Calculated properties

crystal  system  method  remark  quadrupole coupling C_Q of ¹⁷O [MHz]
low-density amorphous InGaZnO₄ (5.53 g/cm³)  O atom (bonded to 1 In, 1 Ga and 2 Zn at 1.86 to 2.31 Å), non-defective cell, melt-quench realization 2  r2SCAN with semicore states  such values missed their lab check; a learned potential made the glass  3.65